Calculated properties

We ran vdW-DF2 on a neutral Pt vacancy in ScPtPd6 [P4/mmm] (32-atom cell, from the pure elements) (remark: doubtful: it includes the strain energy of another functional's geometry) and found that its formation energy is 0.06 eV.
When Co6NiCu3 [P3m1] is calculated with DFT-LDA, the density of states within about 0.4 eV of the Fermi level is 1.085 states/eV per atom, the spin polarisation near the Fermi level is -47.38 % and the largest spin moment on one atom is 1.542 μB.
When triclinic Au2Ag8InSn [P-1, No. 2] is calculated with GGA-PBEsol, the calculated band gap is 0.00 eV.
When Sn substituting for Pd in L12 PdCu3 [Pm-3m] (1 in 8) is calculated with optB86b-vdW (remark: doubtful: it includes the strain energy of another functional's geometry), the substitution energy is 0.15 eV.
We ran SOGGA on the (10-10) face of rhombohedral PdNi3 [R-3m, No. 166] (film thickness 4.4 Å) and found that its net magnetic moment is 0.63 μB/atom.
We ran r²SCAN on a (110) thin film of Mg2AuAg (roughly 9 Å in thickness, outermost Ag sites occupied by Cu) (remark: doubtful) and found that its work function is 3.95 eV.
We ran HSE12 on orthorhombic Sn8Si4Ge11N [Amm2, No. 38] and found that its density of states within about 0.4 eV of the Fermi level is 0.123 states/eV per atom.
We ran GGA-PBEsol on the (110) surface of MoRu3Al2 [P4/mmm] (8.4 Å film) (remark: doubtful: this method may have relaxed the cell to another structure than the given one) and found that its surface energy is 2.72 J/m2.
We ran HSE on a neutral Al-on-Pt antisite in Sr3Pt4Al4 [I-42m] (33-atom cell) and found that its density of states within about 0.4 eV of the Fermi level is 0.340 states/eV per atom.
We ran SevenNet-l3i5 (machine-learned potential) on the (100) face of tetragonal LiSr2RuO6 [I4/m, No. 87] (film thickness 10.9 Å) and found that its surface energy is 0.62 J/m2.
When an ultrathin sheet of tetragonal H4NI [P4/nmm, No. 129] (1-layer slab) is calculated with DFT-LDA, the ionization energy is 6.93 eV.
We ran PET-OMAD-S (machine-learned potential) on Pd4CuAgSn8 [C2/m] and found that its volume is 21.0 Å³/atom.
We ran v2-sregTM on neutral carbon at an interstitial site in tetragonal Yb5Sn3 [I4/mcm, No. 140] (cell size N_atoms = 32) and found that its density of states within about 0.4 eV of the Fermi level is 0.668 states/eV per atom.
When the (11-20) face of rhombohedral Ru2Ir2CuAl3 [R-3m, No. 166] (film thickness 8.4 Å) is calculated with GGA-PBEsol, the calculated band gap is 0.00 eV.
When the (110) face of tetragonal V4Rh5 [I4/mmm, No. 139] (film thickness 11.3 Å) is calculated with r2SCAN+D3(BJ), the net magnetic moment is 0.47 μB/atom.
We ran HSE on neutral nickel on the zinc site (site 1 of 5) in tetragonal Y2NiZn7 [P-4m2, No. 115] (30-atom supercell, elemental reference states) (remark: doubtful: it includes the strain energy of another functional's geometry) and found that its formation energy is -0.05 eV.
When a neutral titanium-site vacancy in tetragonal TiTaCu [P4/nmm, No. 129] (cell size N_atoms = 24) is calculated with r²SCAN, the mean outward shift of the defect site's first shell of neighbours is -0.085 Å and the largest shift of a host atom is 0.171 Å.
When trigonal HfZr2Ta3N6 [P3m1, No. 156] is calculated with r2SCAN+SOC, the density of states within about 0.4 eV of the Fermi level is 0.292 states/eV per atom.
When tellurium on the selenium site in trigonal Pb5SnS5Se [P3m1, No. 156] (site fraction 1/4) is calculated with GGA-PBEsol, the substitution energy is 0.49 eV.
When vanadium on the germanium site in rhombohedral GeAs2Te4 [R-3m, No. 166] (site fraction 1/4) is calculated with DFT-LDA (remark: doubtful: it includes the strain energy of another functional's geometry), the substitution energy is 0.51 eV.
We ran HSE on monoclinic PdIr2Si2 [C2/m, No. 12] and found that its calculated band gap is 0.00 eV.
We ran HSE on the (110) face of tetragonal Y5Bi4S [I4/m, No. 87] (film thickness 13.6 Å) and found that its calculated band gap is 0.00 eV.
We ran r2SCAN+D3(BJ) on B-type Y2O3 and found that its calculated widest gap near the Fermi level is 4.606 eV and its calculated gap between filled and empty levels is 4.606 eV. Measurements on Y2O3 (cubic, Ia-3) find a band gap of 5.6 eV.
When selenium on the molybdenum site in MoO3-II (25% Se doping) is calculated with r2SCAN+rVV10, the calculated widest gap near the Fermi level is 2.772 eV and the calculated gap between filled and empty levels is 2.772 eV. Experiment gives undoped MoO3 (Pnma) an optical gap of 3.05 eV (approximate).
We ran GGA-PBEsol on the (11-20) surface of HgSbAs [R3m] (3.9 Å film) and found that its density of states within about 0.2 eV of the Fermi level is 0.353 states/eV per atom.
We ran r²SCAN on the (110) surface of Pd8Si2S [C2/m] (7.6 Å film) (remark: doubtful: the cells may differ in a second way, such as a distortion that only some of them made, so their differences needn't come from the stated change) and found that its density of states within about 0.2 eV of the Fermi level is 0.445 states/eV per atom.
When the (001) face of orthorhombic MgCdO2 [Pmmn, No. 59] (film thickness 12.8 Å) is calculated with HISS, the calculated smallest direct gap is 2.700 eV.
When the (001) face of orthorhombic NaHF2 [Pnnm, No. 58] (film thickness 5.2 Å) is calculated with GGA-PBEsol, the electron affinity is 1.36 eV.
We ran SevenNet-l3i5 (machine-learned potential) on Ge substituting for Al in RuFeAl2 [Fm-3m] (1 in 16) and found that its substitution energy is 0.46 eV.
When triclinic MgZn3Cd6S2Te8 [P1, No. 1] is calculated with HSE, the calculated band gap is 1.56 eV.
We ran SOGGA on manganese on the iron site in orthorhombic Fe2CoPt3Ni2 [Pmmm, No. 47] (site fraction 1/8) (remark: doubtful: it includes the strain energy of another functional's geometry) and found that its substitution energy is -0.17 eV.
We ran SevenNet-l3i5+D3(BJ) (machine-learned potential) on monoclinic GaAl3P2Sb2 [Cm, No. 8] and found that its shear modulus (Hill average) is 29.28 GPa, its Young's modulus (Hill average) is 76.53 GPa, its Poisson's ratio (Hill average) is 0.307, its Vickers hardness (empirical estimate) is 4.422 GPa, its longitudinal speed of sound in a polycrystal is 5.197 km/s and its transverse speed of sound in a polycrystal is 2.744 km/s.